At the TPSS level, NiMn5 (P-62m, no. 189) shows a D(E) averaged from about 0.2 eV below to about 0.2 eV above EF of 1.301 states/eV per atom.
According to DFT-HSE06, Rh6AgCu (C2/m) has a D(E) averaged from about 0.2 eV below to about 0.2 eV above EF of 0.719 states/eV per atom.
At the MS-B86bl level, BiNiPd6 (P4/mmm, no. 123) (-2% axial strain in the [001] direction) shows a D(E) averaged from about 0.2 eV below to about 0.2 eV above EF of 0.987 states/eV per atom, a spin polarization near EF of -38.58 % and a largest local magnetic moment (spin contribution) of 1.143 μ_B.
At the DFT-r2SCAN level, Pd3SeS5 (R3) (+2% biaxial strain in the (0001) plane) shows a D(E) averaged from about 0.2 eV below to about 0.2 eV above EF of 0.314 states/eV per atom.